DFT results

LaScHf2O7 [C2, #5] by PBEsol -> density 6.350 g/cm³, mean distance to the nearest neighbour 2.012 Å, lattice constant a 6.921 Å, lattice constant b 9.110 Å, lattice constant c 5.458 Å, β of the conventional cell 97.16 °
ordered PbGe0.5Si2.5 [Cm, #8] by PBE -> density 5.132 g/cm³, mean distance to the nearest neighbour 2.490 Å, lattice constant a 8.233 Å, lattice constant b 8.359 Å, lattice constant c 5.900 Å, β of the conventional cell 90.62 °
NaTi2CP [P4mm, #99] by PBEsol -> density 2.870 g/cm³, mean distance to the nearest neighbour 2.232 Å, lattice constant a 4.011 Å, lattice constant c 5.816 Å, mean distance from the Na site to its first shell of neighbours 2.481 Å
gallium(III) arsenide (GaAs), under biaxial strain of -2% in the (110) plane by PBEsol -> density 5.449 g/cm³, mean distance to the nearest neighbour 2.418 Å, shortest distance from Ga to its first shell of neighbours 2.418 Å, longest distance from Ga to its first shell of neighbours 2.440 Å, strain normal to the (110) plane 1.218 %; vs expt.: unstrained GaAs (cubic, F-43m): density 5.32 g/cm³ (298 K)
CdZnWO4 [Pmc21, #26] by PBEsol -> density 8.701 g/cm³, mean distance to the nearest neighbour 2.018 Å, lattice constant a 2.845 Å, lattice constant b 5.461 Å, lattice constant c 10.46 Å, mean distance from the W site to its 6 nearest neighbours 2.025 Å
SnZrWSe6 [P3m1, #156] by rev-vdW-DF2 -> density 6.726 g/cm³, mean distance to the nearest neighbour 2.660 Å, lattice constant a 3.672 Å, lattice constant c 18.34 Å, mean distance from the W site to its 6 nearest neighbours 2.607 Å
CaPbHf2O6 [Pmm2, #25] by PBEsol -> density 8.321 g/cm³, mean distance to the nearest neighbour 2.113 Å, lattice constant a 4.069 Å, lattice constant b 8.165 Å, lattice constant c 4.206 Å, mean distance from the Ca site to its 12 nearest neighbours 2.876 Å
diamond-cubic Ge [Fd-3m] by LDA -> density 5.439 g/cm³, mean distance to the nearest neighbour 2.433 Å, lattice constant a 5.619 Å, mean distance from the Ge site to its 4 nearest neighbours 2.433 Å; vs expt.: density 5.32 g/cm³ (fcc, 293 K), a = 5.658 Å (diamond, table headed low temperature)
cubic TaAgO3 by PBEsol -> density 9.164 g/cm³, mean distance to the nearest neighbour 2.132 Å, lattice constant a 3.937 Å, mean distance from the Ta site to its 12 nearest neighbours 2.784 Å; vs expt.: TaAgO3 (perovskite type): density 9.244 g/cm³ (X-ray cell volume)
ordered CdSe0.2Te0.8 [I4/mmm, #139] by r2SCAN -> density 7.004 g/cm³, mean distance to the nearest neighbour 2.932 Å, lattice constant a 4.247 Å, lattice constant c 30.27 Å, mean distance from the Cd site to its 6 nearest neighbours 3.012 Å
ordered HgGaS0.5Se1.5 [P3m1, #156] by PBE+D3(BJ) -> density 7.044 g/cm³, mean distance to the nearest neighbour 2.547 Å, lattice constant a 3.722 Å, lattice constant c 15.90 Å, mean distance from the Hg site to its 4 nearest neighbours 2.685 Å
VWO5 [Amm2, #38] by PBE -> density 5.856 g/cm³, mean distance to the nearest neighbour 1.879 Å, lattice constant a 3.744 Å, lattice constant b 3.777 Å, lattice constant c 12.62 Å, mean distance from the V site to its 5 nearest neighbours 1.911 Å